formula, space group, system, functional, remark, vertical emission energy for radiative capture of an electron by the defect in charge state +1 [eV]
monoclinic hafnium oxide, "P2₁/c, No. 14", "lutetium dopant on a hafnium site (Lu_{Hf}), μ_tot(q = +1) = 2 μB, μ_tot(q = 0) = 1 μB", hybrid DFT (HSE06), the same atoms are lower as another defect; such energies were too low in their lab check, 4.42